DFT results

Task: estimate the r2SCAN+D3(BJ)-ATM result for trigonal Sb<sub>2</sub>SeY<sub>3</sub> (P-3m1).
Answer: average DOS within approximately ±0.2 eV of the Fermi level 0.305 states/eV per atom

Task: estimate the r2SCAN-L result for the (110) surface of TaCu2Al (P4mm) (9.9 Å film).
Answer: average DOS within approximately ±0.2 eV of the Fermi level 0.543 states/eV per atom

Q: What does optPBE-vdW give for a (110) slab of tetragonal Au<sub>5</sub>GeZn<sub>4</sub> (P4/mmm) (9.1 Å film) (remark: doubtful)?
A: The average DOS within approximately ±0.2 eV of the Fermi level is 0.291 states/eV per atom.

Task: estimate the r²SCAN result for a (100) slab of tetragonal GaIn<sub>2</sub>Te<sub>3</sub> (I4/mmm) (4.3 Å film).
Answer: average DOS within approximately ±0.2 eV of the Fermi level 0.390 states/eV per atom

Q: What does PBEsol give for a (010) slab of orthorhombic NbNiTi (Ima2) (12.1 Å film)?
A: The average DOS within approximately ±0.2 eV of the Fermi level is 1.140 states/eV per atom.

Q: What does rev-vdW-DF2 give for hexagonal PtRh<sub>3</sub> (P6<sub>3</sub>/mmc)?
A: The average DOS within approximately ±0.2 eV of the Fermi level is 1.863 states/eV per atom.

Task: estimate the LDA result for the (11-20) surface of SrRuNiO6 (P312) (10.0 Å film) (remark: doubtful).
Answer: average DOS within approximately ±0.2 eV of the Fermi level 0.504 states/eV per atom, spin polarization near the Fermi level -44.58 % and largest single-site spin moment (m<sub>max</sub>) 0.773 μB

Q: What does PBEsol give for the (11-20) surface of ScAl2Si2 (P-3m1) (10.3 Å film)?
A: The average DOS within approximately ±0.2 eV of the Fermi level is 0.373 states/eV per atom.

Task: estimate the PBEsol result for a (110) slab of tetragonal GeMoSi (P4/mmm) (6.9 Å film).
Answer: average DOS within approximately ±0.2 eV of the Fermi level 0.744 states/eV per atom

Task: estimate the r2SCAN+SOC result for the (001) surface of Sr2IrN2 (I4/mmm) (6.2 Å film).
Answer: average DOS within approximately ±0.2 eV of the Fermi level 0.892 states/eV per atom

Task: estimate the SCAN+rVV10 result for a (10-10)-oriented film of Bi<sub>2</sub>InPd<sub>6</sub> (about 13 Å thick (on the ordered crystal's own axes), with Ag for the outermost Pd).
Answer: average DOS within approximately ±0.2 eV of the Fermi level 0.436 states/eV per atom

Task: estimate the PBEsol result for a (010) slab of orthorhombic GeNi<sub>2</sub>SiTi<sub>2</sub> (Pmc2<sub>1</sub>) (21.1 Å film).
Answer: average DOS within approximately ±0.2 eV of the Fermi level 0.560 states/eV per atom